monoclinic MnSb3(PO4)4 (Pm) | r2SCAN+U | size of the spin moment per manganese atom with spin-orbit interaction included: 3.62 Bohr magnetons | total spin moment (SOC included): 4.16 μB per formula unit
monoclinic Fe3Pd2Pt2 (C2/m) | r2SCAN | size of the spin moment per iron atom with spin-orbit interaction included: 3.24 Bohr magnetons | size of the spin moment per palladium atom with spin-orbit interaction included: 0.22 Bohr magnetons | size of the spin moment per platinum atom with spin-orbit interaction included: 0.40 Bohr magnetons | total spin moment (SOC included): 10.60 μB per formula unit
monoclinic CmSCl (P21/c) | r2SCAN+rVV10 | Cm-site μ_spin magnitude (incl. SO coupling): 6.52 Bohr magnetons
monoclinic Tl2U2HfSe6 (C2/m) | r2SCAN+rVV10 | size of the spin moment per uranium atom with spin-orbit interaction included: 2.41 Bohr magnetons | total spin moment (SOC included): 5.76 μB per formula unit
UTe2Cl2 (C2/m) | r2SCAN+rVV10 | size of the spin moment per uranium atom with spin-orbit interaction included: 1.98 Bohr magnetons
monoclinic Ag2Pu2O7 (C2/m) | r2SCAN+U | size of the spin moment per oxygen atom with spin-orbit interaction included: 0.09 Bohr magnetons
tetragonal FeRhPt2 (P4/mmm) | r2SCAN | size of the spin moment per iron atom with spin-orbit interaction included: 3.31 Bohr magnetons | size of the spin moment per rhodium atom with spin-orbit interaction included: 0.93 Bohr magnetons | size of the spin moment per platinum atom with spin-orbit interaction included: 0.42 Bohr magnetons | total spin moment (SOC included): 4.92 μB per formula unit
orthorhombic Tl2CdFeF6 (Immm) | r2SCAN+U | size of the spin moment per iron atom with spin-orbit interaction included: 3.48 Bohr magnetons